Computed values

transition state in the aqueous cleavage of the P-F bond of [PH(O)2-F]⁻ by OH⁻, 3 further explicit waters, etchant at 1 mol/L, direct path with no adduct; at this point: P-O forms and P-F breaks by B3LYP-D4/C-PCM (remark: continuum solvation is poor at so high a charge) -> P(central)–F(leaving) bond length 1.765 Å, imaginary frequency magnitude 190 cm^-1, length of the forming P–O bond 2.099 Å, angle between the incoming and leaving groups at the reaction center 165 degrees
third transition state in the aqueous cleavage of the P-F bond of [PH(O)2-F]⁻ by acid hydrolysis with H3O⁺, 3 further explicit waters, etchant at 1 mol/L, associative path; at this point: P-F breaks and 2 H transfers by B3LYP-D4/C-PCM -> P(central)–F(leaving) bond length 2.082 Å, imaginary frequency magnitude 137 cm^-1